[PBEsol on HSE06 geometries] α-quartz SiO2 (space group P3221), Zr on Si's site next to interstitial K, charge 0, spin 1/2, about C1 symmetry, nucleus: O with 1 Si at 1.58 Å and 1 Zr at 1.98 Å, 1.98 Å from the atom with the most spin (remark: this charge is never the stable one): ¹⁷O isotropic hyperfine coupling constant = -5.46 MHz, axial component of the ¹⁷O hyperfine tensor, (A∥ − A_iso)/2 = -2.09 MHz, ¹⁷O quadrupole coupling constant = -2.60 MHz, ∫(ρ↑ − ρ↓) dV over the atom's Voronoi cell = 0.044 electrons